Calculated properties

formula; symmetry; system; theory; remark; result
β-Sn; -; +2.4% uniaxial strain along [001], other dimensions held; GFN1-xTB (tight binding); -; "strain energy 11.04 meV atom⁻¹; σ (uniaxial, tension positive) 6.036 GPa"
KSbI4; C2/m; +1.5% biaxial strain in the (100) plane; rev-vdW-DF2; -; "strain energy 1.166 meV atom⁻¹; mean in-plane stress (negative in compression) 0.293 GPa"
Pd₄ZrHf₃Ge₄; Pm, monoclinic; +1% biaxial strain in the (001) plane, other dimensions held; r2SCAN; -; "strain energy 3.807 meV atom⁻¹; mean in-plane stress (negative in compression) 3.529 GPa"
β-CuCNS; R3m; -1% biaxial strain in the (10-10) plane; r2SCAN; -; "strain energy 1.640 meV atom⁻¹; mean in-plane stress (negative in compression) -1.361 GPa"
Pb₅In₇; Pmm2, orthorhombic; +1.5% biaxial strain in the (001) plane; PBEsol; doubtful; strain energy 1.623 meV atom⁻¹
VSc₂AsO₈; I-4, tetragonal; -1% uniaxial strain along [001]; MACE-MPA-0 (machine-learned potential); -; "strain energy 0.507 meV atom⁻¹; σ (uniaxial, tension positive) -1.523 GPa"
Ga₅IrU; P4/mmm, tetragonal; +1% uniaxial strain along [100]; SevenNet-0 (machine-learned potential); -; "strain energy 0.560 meV atom⁻¹; σ (uniaxial, tension positive) 1.002 GPa"
Al₂CuS₃I; Cm, monoclinic; +4.5% uniaxial strain along [100]; PBEsol; -; "strain energy 9.946 meV atom⁻¹; σ (uniaxial, tension positive) 3.212 GPa"
ZnCaAsI; R-3m, rhombohedral; +1.8% shear strain between [1-100] and [0001]; MACE-MPA-0+D3(BJ) (machine-learned potential); -; "strain energy 0.275 meV atom⁻¹; shear stress 0.171 GPa"
Pt₃ZrSr₂Sb₄; P-4m2, tetragonal; +2.4% biaxial strain in the (001) plane, other dimensions held; PBEsol; doubtful; strain energy 15.58 meV atom⁻¹
MoTa₇; I4/mmm, tetragonal; +1.5% biaxial strain in the (001) plane; TM; doubtful; strain energy 5.547 meV atom⁻¹
C15 ZrFe2; Fd-3m; -1.5% biaxial strain in the (001) plane, other dimensions held; EAM (force field); -; "strain energy 9.232 meV atom⁻¹; mean in-plane stress (negative in compression) -7.333 GPa"